DFT (r2SCAN) predicts that K on Ga's site in wurtzite GaN [P63mc] (net spin 0 μB at charge +2 and 1 μB at charge +1) (remark: the spin is unsure; may be a broken-symmetry spin state; one charge would lose its carrier to a band) has a mass-weighted displacement ΔQ between the charge states (+2/+1) of 1.82 amu^½ Å and a largest displacement of an atom between the charge states (+2/+1) of 0.14 Å.
DFT (r2SCAN) predicts that the ($\mathrm{V_{Si}}$ + $\mathrm{F_{i}}$) complex in Si-I (spin-polarized, total moment 1 μB at charge state 0 and 2 μB at charge state -1) (remark: the spin is unsure) has a mass-weighted displacement ΔQ between the charge states (0/-1) of 2.77 amu^½ Å and a largest displacement of an atom between the charge states (0/-1) of 0.23 Å.
DD-r²SCAN predicts that the ($\mathrm{Nb_{Hf}}$ + $\mathrm{V_{O}}$) complex in monoclinic HfO$_2$ [P2$_1$/c] (4-coordinate O site, mean O–Hf bond length 2.20 Å, spin-only moments 1 μB (charge -2) and 2 μB (charge -3), charge -3 in a higher-lying local minimum) has a mass-weighted displacement ΔQ between the charge states (-2/-3) of 2.61 amu^½ Å and a largest displacement of an atom between the charge states (-2/-3) of 0.19 Å.
hybrid DFT (HSE06) gives interstitial Ag in 4H-SiC [P63mc] (net spin 1 μB at charge 0 and 0 μB at charge -1, in a metastable form at charge 0) (remark: one charge is never the lowest (negative U)) a mass-weighted displacement ΔQ between the charge states (0/-1) of 0.97 amu^½ Å and a largest displacement of an atom between the charge states (0/-1) of 0.09 Å.
HISS gives Al on Si's site in HfSiO4 [I41/amd] (net spin 1 μB at charge 0 and 0 μB at charge -1) (remark: the same atoms are lower as another defect) a mass-weighted displacement ΔQ between the charge states (0/-1) of 3.18 amu^½ Å and a largest displacement of an atom between the charge states (0/-1) of 0.19 Å.
HISS gives the point defect $\mathrm{Rh_{i}}$ in beta-Si$_3$N$_4$ (spin-polarized, total moment 0 μB at charge state -1 and 1 μB at charge state -2) (remark: one charge is never the lowest (negative U)) a mass-weighted displacement ΔQ between the charge states (-1/-2) of 2.67 amu^½ Å and a largest displacement of an atom between the charge states (-1/-2) of 0.18 Å.
HISS predicts that the point defect $\mathrm{V_{Al}}$ in α-Al$_2$O$_3$ [R$\bar{3}$c] (μ$_{tot}$(q = +1) = 2 μB, μ$_{tot}$(q = 0) = 3 μB, q = +1 in a metastable atomic configuration) (remark: may be a broken-symmetry spin state; the spin is unsure) has a mass-weighted displacement ΔQ between the charge states (+1/0) of 1.65 amu^½ Å and a largest displacement of an atom between the charge states (+1/0) of 0.19 Å.
DFT (r2SCAN) gives the ($\mathrm{F_{i}}$ + $\mathrm{H_{i}}$) complex in alpha-quartz SiO$_2$ [P3$_2$21] (μ$_{tot}$(q = +1) = 1 μB, μ$_{tot}$(q = 0) = 0 μB, q = 0 in a metastable atomic configuration) (remark: one charge would lose its carrier to a band) a mass-weighted displacement ΔQ between the charge states (+1/0) of 2.31 amu^½ Å and a largest displacement of an atom between the charge states (+1/0) of 0.23 Å.
HISS predicts that N on Ge's site in diamond-cubic Ge [Fd-3m] (net spin 1 μB at charge 0 and 0 μB at charge -1, in a metastable form at charge 0) has a mass-weighted displacement ΔQ between the charge states (0/-1) of 3.59 amu^½ Å and a largest displacement of an atom between the charge states (0/-1) of 0.30 Å.
hybrid DFT (HSE06) predicts that an O vacancy near the interface of nitrided SiO2 on the polar faces of 4H-SiC (3.0 Å into the amorphous SiO2 from interface 1, the Si face, (0001), of 4H-SiC against nitrided SiO2, at a site bonded to 2 Si) (remark: one site in one model; a lower state of another sort isn't counted; this method missed its lab check; includes rebonding) has a mass-weighted displacement ΔQ between the charge states (+2/0) of 8.1 amu^½ Å.